A Pb dopant on a Sn site (Pb_{Sn}) in pyrite-type tin(IV) oxide (1 out of 8) was studied in r²SCAN+rVV10 (remark: doubtful: it includes the strain energy of another functional's geometry), where its ΔE_sub equals 2.72 eV.
A Mo dopant on a Fe site (Mo_{Fe}) (next to 4 Fe and 4 Ge) in D03 Fe3Ge (1 out of 24) was studied in DFT (r2SCAN), where its ΔE_sub equals 0.36 eV.
Within DFT (r2SCAN), a Ni dopant on a Rh site (Ni_{Rh}) (site 1 of 3) in strontium lanthanum rhodium antimonide Sr2LaRh4Sb3 in C222 (1 out of 12) (remark: doubtful: it includes the strain energy of another functional's geometry) is found to have a ΔE_sub of 0.60 eV.
Within DFT-PBEsol, a C dopant on an O site (C_{O}) (site 3 of 3) in ruthenium oxide Ru2O5 in C2/c (1 out of 20) is found to have a ΔE_sub of 4.46 eV.